Computed values

the third intermediate in the aqueous cleavage of the Si-O bond of SiF3-OSi(OSiH3)3 (a cluster model of SiO2) by water (helped by H3PO4), 3 further explicit waters, etchant at 1 mol/L, associative path; at this point: adduct / ωB97M-V/SMD//B3LYP-D4 (remark: a structure keeps a stray imaginary mode) / Si-O Wiberg bond order (bond to the leaving group): 0.41 / intrinsic atomic orbital charge on the central Si: 2.02 e / intrinsic atomic orbital charge on the leaving O: -0.86 e